Computed values

Calculations on Ag10PtAu (Fmmm, #69) (+3% (100) biaxial strain, out-of-plane dimension fixed) with PBEsol yield a density of states within about 0.4 eV of the Fermi energy of 0.292 states/eV per atom, an elastic strain energy of 24.32 meV/atom and an avg. in-plane stress (+ = tension) of 7.272 GPa.
With HSE12s, we obtain for CaCoAuGe2 (F222) a density of states within about 0.4 eV of the Fermi energy of 0.276 states/eV per atom, a spin polarization near the Fermi level of -2.02 % and a maximum spin magnetic moment on a single atom of 2.058 μ_B.
Calculations on Ti2BiSb3 (Fmm2, #42) with HSE06 yield a density of states within about 0.4 eV of the Fermi energy of 0.290 states/eV per atom.
Calculations on TaNbRh4Al6 (I4/mmm, #139) with PBEsol yield a density of states within about 0.4 eV of the Fermi energy of 0.369 states/eV per atom.